DFT results

Formula	System	Method	Remark	log10 of the ratio of the uptake rate on Cu(111) to that on TiO2 at 150 °C	log10 of the ratio of the uptake rate on Cu(111) to that on TiO2 at 250 °C	log10 of the ratio of the uptake rate on Cu(111) to that on TiO2 at 350 °C
bare Cu(111) versus amorphous TiO2 with 4.1 OH per nm²	initial uptake of tetraisopropoxohafnium with no inhibitor, precursor at 10 Pa	transition-state theory on r2SCAN+rVV10 (no better than guessing on published processes)	this method missed its lab check on sticking probabilities; first steps on ideal surfaces, not a film's selectivity; one patch of a glass that a learned potential made; this approach missed its lab check on selectivity; uptake on Cu(111) may be too high; uptake on TiO2 may be too high	0.0	0.0	-0.1